Simulation summary

HSE06-D3(BJ)//r²SCAN+rVV10 predicts that the etch step (*Ge)(*GeH)GeF2 + HF(g) + H2O(g) → (*GeH)GeF3 + *GeH + H2O(g) (HF breaking the Ge-Ge back bond, with H2O as the proton's relay; once the site has reacted with 1 HF) on Ge(110) with a monolayer of H (one on each outermost Ge atom) (lateral cell size: 1.36 nm²) (remark: not checked against measurements; other bonds change too) has a ΔE_rxn with reactants and products at infinite separation of 0.86 eV and a final-state energy relative to the separated reactants (products still adsorbed) of 0.57 eV. HSE06-D3(BJ)//r²SCAN+rVV10 gives the etch step *GaBr + HBr(g) → *GaBr-Br + H (on 1 P), where Br is shared with Ga (HBr splitting its H-Br bond; once the site has reacted with 1 HBr) on clean GaP(110) surface (in-plane supercell area: 1.25 nm2) (remark: not checked against measurements; the product is barely a minimum) a reaction energy from the separated reactants to the product of -0.74 eV. RPBE//rev-vdW-DF2 gives the elementary step HCOOH* → HCOO* + H* on Ir(111) precovered with 1.9 cyclopentadienyl groups per nm² (periodic surface cell of 1.61 square nanometres) (remark: not checked against measurements; the layer has a lower arrangement that the search missed) a reaction energy at infinite separation of the adsorbed species of -0.49 eV. RPBE//r²SCAN+rVV10 predicts that the reaction O-H* + O-Ta(NtBu)(NEt2)2* → (O)2Ta(NtBu)(NEt2)* + HNEt2 (later ligand exchange; following O-H* + Ta(NtBu)(NEt2)3 → O-Ta(NtBu)(NEt2)2* + HNEt2; the grafted Ta is bonded to one O and one OH of the surface) on hydroxylated hexagonal La2O3(0001), with 10.0 OH per nm² (1.20 nm² cell) (remark: not checked against measurements) has a reaction energy including product desorption, at the best site found of -1.16 eV. r²SCAN+rVV10//rev-vdW-DF2 predicts that the reaction CH3CH2OH* → CH3CH2O* + H* on Ru(0001) precovered with 1.9 chd per nm² (1.59 nm² cell, chd: 1,3-cyclohexadiene) (remark: not checked against measurements) has a reaction energy at infinite separation of the adsorbed species of -0.91 eV. rev-vdW-DF2 predicts that Al(dmap)(CH3)2* → Al(CH3)2* + dmap* on NiAl(100) terminated by Al (dmap: 1-dimethylamino-2-propoxide) (remark: this method puts whole depositions too far uphill) has a reaction energy at infinite separation of the adsorbed species of -0.13 eV. RPBE//r²SCAN+rVV10 predicts that the reaction SiH2(g) → SiH2* (addition to dangling bonds; one Si atom bonds to the bare site) at a bare C atom on diamond(001)-2×1 with H on all other surface sites (neighbouring C site occupied by H, cell area 1.01 nm²) (remark: not checked against measurements; a structure isn't fully relaxed) has a reaction energy relative to the separated reactants of -2.26 eV. r²SCAN+rVV10 predicts that the ligand transfer F* + SiHCl(CH3)2 → Cl* + SiHF(CH3)2, which hands Cl to a top Mg atom (originally bonded to 5 F) on MgF2 (110) surface (in-plane supercell area: 1.58 nm2) (remark: not checked against measurements; the ligand ends on another atom) has a ΔE (most strongly bound state found → separated products) of 1.30 eV. rev-vdW-DF2 gives the reaction Ti(N(CH3)2)2(NH2)(Cp)* → Ti(HN(CH3)2)(N(CH3)2)Cp(NH)* on N/Ti-terminated TiN(100) (remark: this method puts whole depositions too far uphill) a reaction energy at infinite separation of the adsorbed species of 0.59 eV. RPBE//rev-vdW-DF2 predicts that the reaction Al(iPr-amd)I2* → AlI2* + iPr-amd* on Al/Cu-terminated η2-CuAl(001) (axes b < c < a) (iPr-amd: N,N'-diisopropylacetamidinate) (remark: this method puts whole depositions too far uphill) has a reaction energy at infinite separation of the adsorbed species of -0.29 eV. rev-vdW-DF2//r²SCAN+rVV10 gives the reaction GeCl3* → GeCl2* + Cl* (decomposition of an adsorbed fragment; the group's Cl moves to a surface Si atom that is two bonds from its site, and its Ge atom bonds to a surface Si atom that is two bonds from its site) at the two atoms of one dimer (Si-GeCl3 and Si-Cl) on otherwise clean Si(001)-2×1 (2.36 nm² cell) (remark: not checked against measurements; the surface rearranged as it relaxed) a reaction energy for forming the product at the most favorable site found of -1.15 eV. rev-vdW-DF2//r²SCAN+rVV10 predicts that the etch step (*N)(*O)2Si(NH2) + H2O(g) → (*O)2Si(NH2)(OH) + *NH (H2O breaking the Si-N back bond) on amorphous Si2N2O surface with 1.7 NH2/nm², 3.4 OH/nm² and 3.4 NH/nm² (Si site, starting coordination 2 O (1.63, 1.64 Å) + 2 N (1.71, 1.72 Å), rupture of the 1.72 Å bond, lateral cell area 1.18 nm²) (remark: not checked against measurements; its edge-sharing tetrahedra may be unusually reactive; one patch of a glass that a learned potential made; one site of one small amorphous model; the surface is metastable, as it has a lower form) has a reaction energy from separated reactants to product of 0.06 eV. optB88-vdW//rev-vdW-DF2 gives the Si2H6* → SiH3SiH2* + H* step on CoSi2(111) with Si termination and 2.7 Cp per nm² preadsorbed (periodic surface cell of 1.49 square nanometres) (remark: not checked against measurements; the layer rearranges into a higher form than its reference, and a lower one may exist; the search may have missed a lower arrangement of the layer) a reaction energy at infinite separation of the adsorbed species of -0.78 eV. r²SCAN+rVV10 gives the ligand transfer O* + MoF6 → O-MoF5* + F*, which hands F to a top Al atom (originally bonded to 3 O) on bare amorphous Al2O3 (1.11 nm² cell) (remark: not checked against measurements; one patch of a glass that a learned potential made) a reaction energy from the separated reactants to the product of -2.58 eV. RPBE//rev-vdW-DF2 predicts that the reaction HfH(NH2)CpCl2* → HfH(NH2)Cl2* + (Cp)* on Hf/N-terminated HfN(100) (remark: this method puts whole depositions too far uphill) has a reaction energy at infinite separation of the adsorbed species of 0.09 eV. rev-vdW-DF2 gives Rh(CH2CHCH2)3* + H* → Rh(CH2CHCH2)2* + CH3CHCH2* on Rh(111) (remark: this method puts whole depositions too far uphill) a reaction energy at infinite separation of the adsorbed species of -1.59 eV. r²SCAN+rVV10//rev-vdW-DF2 predicts that the Al(C2H5)2* + CuCl* → Al(C2H5)2Cl* + Cu* reaction on the θ phase of CuAl2, (101) surface, Al/Cu-terminated (remark: this method puts whole depositions too far uphill) has a reaction energy at infinite separation of the adsorbed species of -0.33 eV. rev-vdW-DF2 predicts that the dissociation of adsorbed CH3CCHC into adsorbed CH2CCHC and H on the Al/Ru-terminated RuAl(110) surface (remark: not checked against measurements) has a reaction energy at infinite separation of the adsorbed species of -0.20 eV. rev-vdW-DF2//r²SCAN+rVV10 predicts that the reaction O-H* + Zr(NEtMe)4 → O-Zr(NEtMe)3* + HNEtMe (first ligand exchange) on a-Ta2O5 surface, OH coverage 4.7 nm⁻² (1.27 nm² simulation cell) (remark: not checked against measurements; one patch of a glass that a learned potential made) has an energy of the separated products relative to the separated reactants of -1.53 eV, a reaction energy at the most stable site found, from separated reactants to separated products of -2.16 eV, a reaction energy excluding product desorption (separated reactants to adsorbed products) of -2.49 eV and a ΔE_des of the gaseous product of 0.96 eV. r²SCAN+rVV10 predicts that the reaction Si-O + HBr → Si-Br + H-O of one molecule with one Si-O bond in amorphous-phase Hf2Si2O5N2 (one bond chosen as representative, 1.67 Å long, coordination 2 O + 2 N at the attacked Si and 2 Si at the leaving O, angle at that O 129°) (remark: this method missed its lab check on reaction energies; a learned potential made the glass; other bonds change too; the search is unsure in glasses with a metal) has an energy of the product minus that of the free molecule plus the empty glass of 1.26 eV. HSE06-D3(BJ)//r²SCAN+rVV10 predicts that the etch step (*N)SiF3 + H2S(g) → *NH + SiF3(SH)(g) (H2S breaking the last Si-N back bond; once the site has reacted with 2 HF; the site also has a dative bond) on β-Si3N4(0001) with 6.0 NH2 and 6.0 NH per nm² (1.50 nm² cell) (remark: not checked against measurements; other bonds change too; the reference surface relaxed to a lower form) has a ΔE_rxn with reactants and products at infinite separation of 0.37 eV, a final-state energy relative to the separated reactants (products still adsorbed) of -0.51 eV and an E_des of the gaseous product of 0.88 eV. r²SCAN+rVV10 gives the reaction Si-O + HCl → Si-Cl + H-O of one molecule with one Si-O bond in low-density SiO2 glass (typical-bond average, N = 3) (remark: this method missed its lab check on reaction energies; the glass is a bond-switching model) an energy of the product minus that of the free molecule plus the empty glass of 0.94 eV. optB88-vdW//rev-vdW-DF2 gives cleavage of ZrCl2* into ZrCl* + Cl* on a D0₂₃ ZrAl3(110) slab terminated by Al (remark: this method puts whole depositions too far uphill) a reaction energy at infinite separation of the adsorbed species of 0.10 eV. HSE06-D3(BJ)//r²SCAN+rVV10 gives the reaction O-H* + WF6 → O-WF5* + HF (first ligand exchange) on hydroxylated bixbyite In2O3(111) surface with a bridging OH density of 3.4 nm⁻² (1.78 nm² simulation cell) (remark: not checked against measurements) a reaction energy at the most stable site found, from separated reactants to separated products of -1.72 eV. r²SCAN+rVV10//rev-vdW-DF2 gives the elementary step H2* → 2 H* on the Al/Sc-terminated (111) surface of Al3Sc bearing 8.6 preadsorbed CH3 per nm² (periodic surface cell of 1.16 square nanometres) (remark: not checked against measurements) a reaction energy at infinite separation of the adsorbed species of -0.54 eV. rev-vdW-DF2 gives the reaction HCOOH* + Br* → HCOO* + HBr* on W(110) (remark: not checked against measurements) a reaction energy at infinite separation of the adsorbed species of 1.41 eV. RPBE//r²SCAN+rVV10 gives the ligand transfer F* + Sn(acac)2 → acac* + SnF(acac), which hands acac to a top Al atom (originally bonded to 6 F) on six-coordinate site of α-AlF3(01-12) (in-plane supercell area: 1.92 nm2) (remark: not checked against measurements; the product has a lower form) a ΔE (separated reactants → separated products) of -0.46 eV and an energy change on desorption of the gaseous product of 1.16 eV. r²SCAN+rVV10 gives the reaction Si-O + HBr → Si-Br + H-O of one molecule with one Si-O bond in SiOₓ glass (x = 1.75, simulated as Si40O70) (typical-bond average, N = 3) (remark: this method missed its lab check on reaction energies; the glass is a bond-switching model; at some sites the attacked bond doesn't fully break) an energy of the product minus that of the free molecule plus the empty glass of 1.31 eV. RPBE//rev-vdW-DF2 predicts that the reaction NH* → H* + N* on Al-terminated Ni2Al3(10-11) (remark: not checked against measurements) has a reaction energy at infinite separation of the adsorbed species of -0.38 eV. rev-vdW-DF2 gives iodine transfer from adsorbed SiHI2 to the Si-terminated HfSi(210) surface (b < c < a setting) to form adsorbed SiHI (remark: not checked against measurements; an adsorbate has partly split) a reaction energy at infinite separation of the adsorbed species of -0.24 eV. RPBE//rev-vdW-DF2 gives the surface reaction NH2(ad) → NH(ad) + H(ad) on the Si termination of tetragonal WSi2(112) in the presence of preadsorbed Si (14.5 atoms per nm²) (periodic surface cell of 1.24 square nanometres) (remark: not checked against measurements; the surface itself rearranges; an adsorbed state may be short-lived; the search may have missed a lower arrangement of the layer) a reaction energy at infinite separation of the adsorbed species of -0.58 eV. PBE0-D3(BJ) on r²SCAN+rVV10 geometries gives the reaction Ti-O + H2 → Ti-H + H-O of one molecule with one Ti-O bond in amorphous-phase SrTiO3 (at one 1.98 Å bond of the attacked TiO5 unit, selected for low transition-state energy, the leaving O bound to 3 Ti and 1 Sr at 96°, 107° and 156° from the bond) (remark: the same calculation in r2SCAN+rVV10 missed its lab check on reaction energies; a learned potential made the glass; other bonds change too; the search is unsure in glasses with a metal; reducing the cations instead may be far more favourable; the attacked bond doesn't fully break) an energy of the product minus that of the free molecule plus the empty glass of 0.01 eV.